Calculated properties

1. O vacancy–H complex near the amorphous Al2O3/bixbyite In2O3(001) interface, 0.1 Å into the amorphous Al2O3 from interface 1: DFT-r2SCAN (remark: one site in one model; a nearby site is lower; a lower state of another sort isn't counted; a lower structure may be missing; the passivant doesn't stay bonded at the defect; not checked against measurements) ΔE_rxn of passivation at E_F = (E_c + E_v)/2 of bixbyite In2O3 (reference: H2 molecules, negative = exothermic) -1.26 eV
2. gaseous CrOBr3, name: tribromooxochromium: r²SCAN-D4//ωB97X-D3(BJ) (remark: not checked against measurements; the double hybrid and the other functionals disagree; a ground state's spin is unsure) adiabatic ionization energy 9.13 eV
3. HfZrO4 (space group Pc), Sc on Hf's site next to interstitial H, polar orthorhombic phase, Hf and Zr in alternate (001) planes, charge -2, C1 symmetry, local vibrational mode: the highest of 3: DFT-r2SCAN fraction of the mode's kinetic energy localized on the defect's H atom 0.98
4. transfer of a cyclo[CCHCHCHCH] ligand from Ti(cyclo[CCHCHCHCH])Cl3* to the Al-terminated Al3Ti(110) surface, leaving TiCl3*: harmonic transition-state theory on rev-vdW-DF2 (remark: this method missed its lab check on barriers) log10 of the forward rate constant in s⁻¹ at 200 °C 6.2, log10 of the forward rate constant in s⁻¹ at 300 °C 7.5, log10 of the forward rate constant in s⁻¹ at 400 °C 8.3, log₁₀(k_−1/s⁻¹), reverse step, per site with θ = 1 for each reacting adsorbate, T = 300 °C 11.8